## WN (Cm)
PBEsol results
density of electronic states g(E) within roughly 0.2 eV on either side of the Fermi level: 0.131 states/eV per atom
orientationally averaged unscreened plasma frequency: 2.362 eV
direction-averaged ρλ: 41.55 10⁻¹⁶ Ω m²

## TiRu3 (Pm-3m)
HISS+SOC results
density of electronic states g(E) within roughly 0.2 eV on either side of the Fermi level: 0.820 states/eV per atom
Fermi velocity averaged over the Fermi surface: 6.118 10⁵ m/s

## Ag5InO4 (P2/m)
r2SCAN results
density of electronic states g(E) within roughly 0.2 eV on either side of the Fermi level: 0.371 states/eV per atom

## PdSn2 (Fm-3m), -1.5% uniaxial strain along [001]
MS0 results
density of electronic states g(E) within roughly 0.2 eV on either side of the Fermi level: 0.345 states/eV per atom
Fermi velocity averaged over the Fermi surface: 9.934 10⁵ m/s
E_strained − E_unstrained: 1.760 meV/atom
uniaxial stress (tension positive): -1.441 GPa

## La3AlO (Pm-3m)
r2SCAN results
density of electronic states g(E) within roughly 0.2 eV on either side of the Fermi level: 0.563 states/eV per atom
orientationally averaged unscreened plasma frequency: 3.856 eV
direction-averaged ρλ: 18.74 10⁻¹⁶ Ω m²

## Nb3B4 (Immm), +4.5% shear strain between [010] and [001]
PBEsol results
density of electronic states g(E) within roughly 0.2 eV on either side of the Fermi level: 0.297 states/eV per atom
E_strained − E_unstrained: 15.79 meV/atom
shear stress: 10.89 GPa

## HfPt3Zr4N2 (Fmmm)
LDA results
density of electronic states g(E) within roughly 0.2 eV on either side of the Fermi level: 0.835 states/eV per atom

## Sc2S (P4/nmm)
LDA results
density of electronic states g(E) within roughly 0.2 eV on either side of the Fermi level: 0.849 states/eV per atom